Computed values

| Crystal | Symmetry | System | Method | Remark | Result |
|---|---|---|---|---|---|
| cubic molybdenum | Im-3m | freestanding 1.34-nm-thick (110)-oriented thin film, 6 atomic layers, 300 K, current along [1-1-1] | PBEsol + non-self-consistent spin-orbit coupling on rescaled r²SCAN geometries | not checked against measurements | ballistic conductance per unit width at E − E_F = -0.2 eV 22.9 G₀/nm; ballistic conductance per unit width at E − E_F = -0.1 eV 23.5 G₀/nm; ballistic conductance per unit width at E − E_F = +0.1 eV 25.8 G₀/nm; ballistic conductance per unit width at E − E_F = +0.2 eV 27.6 G₀/nm |
| cubic copper | Fm-3m | freestanding 0.62-nm-thick (111)-oriented thin film, 3 atomic layers, with 9 O atoms/nm² adsorbed in an ordered layer on the top face, 300 K, current along [10-1] | PBEsol on rescaled r²SCAN geometries | not checked against measurements; functionals differ widely on its moments | G_ball/W 6.19 G₀/nm; ballistic electrical conductance divided by cross-section area 0.777 ×10¹⁵ S/m²; specific ballistic conductance (G/A) divided by its bulk value 0.656; σ/σ_bulk (same constant τ) 0.305; fraction of the adsorbate-free film's ballistic conductance along the same lattice direction 0.589 |
| cubic iridium | Fm-3m | freestanding 1.11-nm-thick (111)-oriented thin film, 5 atomic layers, with 7.8 Cl atoms/nm² adsorbed in an ordered layer on the top face, 300 K, current along [1-21] | PBEsol + non-self-consistent spin-orbit coupling on rescaled r²SCAN geometries | not checked against measurements; the adsorbed atoms are so close that they probably repel and overlap | G_ball/W 20.9 G₀/nm; ballistic electrical conductance divided by cross-section area 1.46 ×10¹⁵ S/m²; specific ballistic conductance (G/A) divided by its bulk value 0.761; σ/σ_bulk (same constant τ) 0.513; fraction of the adsorbate-free film's ballistic conductance along the same lattice direction 0.851 |
| cubic nickel monoaluminide | Pm-3m | freestanding 3.04-nm-thick (110)-oriented thin film, 15 atomic layers, with 8.6 O atoms/nm² adsorbed in an ordered layer on the top face, 300 K, current along [1-10] | RPBE on rescaled r²SCAN geometries | not checked against measurements | G_ball/W 24.4 G₀/nm; ballistic electrical conductance divided by cross-section area 0.611 ×10¹⁵ S/m²; specific ballistic conductance (G/A) divided by its bulk value 0.613; σ/σ_bulk (same constant τ) 0.470; fraction of the adsorbate-free film's ballistic conductance along the same lattice direction 0.691 |
| RuAl | Pm-3m | free-standing 2.95 nm thick (110) film, 14 atomic layers, with 7.9 F atoms/nm² adsorbed in an ordered layer on the top face, 300 K, current along [001] | PBEsol on rescaled r²SCAN geometries | not checked against measurements; functionals differ widely on its moments | ballistic conductance per unit width at E − E_F = -0.2 eV 46.6 G₀/nm; ballistic conductance per unit width at E − E_F = -0.1 eV 46.2 G₀/nm; ballistic conductance per unit width at E − E_F = +0.1 eV 42.2 G₀/nm; ballistic conductance per unit width at E − E_F = +0.2 eV 38.1 G₀/nm |
| cubic cobalt disilicide | Fm-3m | freestanding 1.24-nm-thick (100)-oriented thin film, 9 atomic layers, both faces Si-terminated, with 7.1 F atoms/nm² adsorbed in an ordered layer on the top face, 300 K, current along [011] | r2SCAN | not checked against measurements | ballistic conductance per unit width at E − E_F = -0.2 eV 12.7 G₀/nm; ballistic conductance per unit width at E − E_F = -0.1 eV 12.4 G₀/nm; ballistic conductance per unit width at E − E_F = +0.1 eV 12.1 G₀/nm; ballistic conductance per unit width at E − E_F = +0.2 eV 10.9 G₀/nm |
| hexagonal molybdenum phosphide | P-6m2 | freestanding 0.48-nm-thick (0001)-oriented thin film, 3 atomic layers, both faces Mo-terminated, 300 K, current along [11-20] | r2SCAN | not checked against measurements | ballistic conductance per unit width at E − E_F = -0.2 eV 8.16 G₀/nm; ballistic conductance per unit width at E − E_F = -0.1 eV 7.43 G₀/nm; ballistic conductance per unit width at E − E_F = +0.1 eV 7.73 G₀/nm; ballistic conductance per unit width at E − E_F = +0.2 eV 8.13 G₀/nm |
| cubic scandium trialuminide | Pm-3m | freestanding 1.02-nm-thick (100)-oriented thin film, 5 atomic layers, both faces Al-terminated, 300 K, current along [011] | RPBE on rescaled r²SCAN geometries | not checked against measurements | G_ball/W 7.21 G₀/nm; ballistic electrical conductance divided by cross-section area 0.540 ×10¹⁵ S/m²; specific ballistic conductance (G/A) divided by its bulk value 0.962; σ/σ_bulk (same constant τ) 0.871 |
| Rh | Fm-3m | free-standing 0.19 nm thick (100) film, 1 atomic layer, 300 K, current along [011] | PBEsol on rescaled r²SCAN geometries | not checked against measurements | G_ball/W 6.69 G₀/nm; ballistic electrical conductance divided by cross-section area 2.74 ×10¹⁵ S/m²; specific ballistic conductance (G/A) divided by its bulk value 1.18; σ/σ_bulk (same constant τ) 1.12; majority-spin fraction of the ballistic conductance 37 % |
| cubic tungsten | Im-3m | freestanding 3.01-nm-thick (100)-oriented thin film, 19 atomic layers, 300 K, current along [001] | r2SCAN | not checked against measurements | G_ball/W 27.3 G₀/nm; ballistic electrical conductance divided by cross-section area 0.703 ×10¹⁵ S/m²; specific ballistic conductance (G/A) divided by its bulk value 0.803; σ/σ_bulk (same constant τ) 0.430 |
| IrAl | Pm-3m | free-standing 1.06 nm thick (110) film, 5 atomic layers, with 7.9 H atoms/nm² adsorbed in an ordered layer on the top face, 300 K, current along [1-10] | r2SCAN | not checked against measurements | ballistic conductance per unit width at E − E_F = -0.2 eV 6.99 G₀/nm; ballistic conductance per unit width at E − E_F = -0.1 eV 6.31 G₀/nm; ballistic conductance per unit width at E − E_F = +0.1 eV 5.37 G₀/nm; ballistic conductance per unit width at E − E_F = +0.2 eV 5.12 G₀/nm |